Computed values

In4GaAs4P (Imm2) / r2SCAN meta-GGA (remark: doubtful: the gap is so narrow that the bands may be inverted) / hole effective mass (harmonic mean over directions) 0.059 mₑ
MgLaAuP2 (P3m1, no. 156) / WC / hole effective mass (harmonic mean over directions) 0.282 mₑ
CsAgF2 (R-3m, no. 166) / DFT (PBEsol) (remark: doubtful) / hole effective mass (harmonic mean over directions) 4.537 mₑ
Cs2Cu2SSe (Amm2, no. 38) / r²SCAN+D3(BJ)-ATM (remark: doubtful) / hole effective mass (harmonic mean over directions) 0.574 mₑ
RbTl3Si2Se6 (P1, no. 1) / SG4 / hole effective mass (harmonic mean over directions) 1.164 mₑ
GaAlPSb (I212121) / DFT-LDA / hole effective mass (harmonic mean over directions) 0.168 mₑ
Al2S2IBr (Cm) / rev-vdW-DF2 (remark: doubtful) / hole effective mass (harmonic mean over directions) 0.731 mₑ
BeCdSn2P4 (I-4) / TASK / hole effective mass (harmonic mean over directions) 0.240 mₑ
GaAl6P4As3 (R3m) / DFT (PBEsol) / hole effective mass (harmonic mean over directions) 0.327 mₑ / GH 43.66 GPa / aggregate Young's modulus Y (VRH) 110.8 GPa / C11 146.5 GPa / C12 50.81 GPa
Cd3InGa2Sb3S3 (Cm, no. 8) / HSE06 hybrid DFT / hole effective mass (harmonic mean over directions) 0.143 mₑ / mixing energy relative to CdGaSbS and CdInSbS in the R3m structure -0.745 meV atom⁻¹
CsLaIn2I6 (R3, no. 146) / TASK / hole effective mass (harmonic mean over directions) 0.721 mₑ
Ga2Sb2TeS3Se2 (P1) / WC / hole effective mass (harmonic mean over directions) 1.408 mₑ
KLiIn2Se4 (I-4, no. 82) / PBEsol+D3 (remark: doubtful) / hole effective mass (harmonic mean over directions) 0.748 mₑ
PbSi5C6 (Pmm2, no. 25) / DFT (PBEsol) / hole effective mass (harmonic mean over directions) 0.694 mₑ / GH 154.4 GPa / aggregate Young's modulus Y (VRH) 367.1 GPa / isotropic Poisson ratio (VRH) 0.189 / longitudinal wave velocity of the polycrystalline aggregate 8.878 km s⁻¹
BaTa2O6 (barium metatantalate) (P-31m, no. 162) / DFT-LDA / hole effective mass (harmonic mean over directions) 1.086 mₑ
RbCdIrBr6 (P312, no. 149) / r2SCAN meta-GGA (remark: doubtful) / hole effective mass (harmonic mean over directions) 2.608 mₑ
CdZn2S3 (I-4m2), +2.25% biaxial strain in the (001) plane, other dimensions held / DFT (PBEsol) / hole effective mass (harmonic mean over directions) 0.336 mₑ / strain energy 9.098 meV atom⁻¹ / mean in-plane normal stress in the tension-positive convention 3.154 GPa
KNa2SbO4 (I-42m) / DFT-LDA / hole effective mass (harmonic mean over directions) 3.538 mₑ
AgIrS2 (R-3m) / DFT (PBEsol) / hole effective mass (harmonic mean over directions) 0.643 mₑ / GH 28.96 GPa / aggregate Young's modulus Y (VRH) 80.09 GPa / C11 160.8 GPa / C12 68.19 GPa
Pb2CdO2ICl (Cm, no. 8) / DFT-LDA / hole effective mass (harmonic mean over directions) 1.258 mₑ / GH 14.12 GPa / aggregate Young's modulus Y (VRH) 36.59 GPa / highest phonon frequency at q = 0 for the cell used in the calculation 457.4 cm⁻¹ / mixing energy relative to Pb2CdO2Cl2 and Pb2CdO2I2 in the C2/m structure 13.19 meV atom⁻¹ / isotropic Poisson ratio (VRH) 0.296
Cs3Nb2BiO9 (P-3m1, no. 164) / r2SCAN meta-GGA (remark: doubtful) / hole effective mass (harmonic mean over directions) 1.445 mₑ
Rb2LaBiTe3S (Pm, no. 6) / DFT (PBEsol) / hole effective mass (harmonic mean over directions) 0.750 mₑ / GH 15.18 GPa / aggregate Young's modulus Y (VRH) 38.58 GPa / highest phonon frequency at q = 0 for the cell used in the calculation 203.7 cm⁻¹ / mixing energy relative to Rb2LaBiTe4 and Rb2LaBiS4 in the P2/m structure 7.786 meV atom⁻¹ / isotropic Poisson ratio (VRH) 0.271
Pb3Ge2Se2Te3 (Imm2, no. 44) / DFT (PBEsol) (remark: doubtful: the gap is so narrow that the bands may be inverted) / hole effective mass (harmonic mean over directions) 0.131 mₑ
CaPbTe2 (R-3m, no. 166) / DFT (PBEsol) / hole effective mass (harmonic mean over directions) 0.250 mₑ / GH 23.88 GPa / aggregate Young's modulus Y (VRH) 60.33 GPa / C11 71.20 GPa / C12 21.33 GPa